Calculated properties

| crystal | symmetry | method | remark | surface energy σ [J m-2] |
|---|---|---|---|---|
| tetragonal CdSb2 (321) surface | I4_122, tetragonal | r2SCAN+rVV10 | may be polar | 0.56 |
| orthorhombic GaIn3LiP3TeS (010) surface | Imm2, orthorhombic | r2SCAN+rVV10 | - | 0.75 |
| hexagonal SnIrTh (11-21) surface | P-62m, hexagonal | LDA | - | 1.39 |
| cubic BiCuLi2 (210) surface | F-43m, cubic | r2SCAN | - | 0.61 |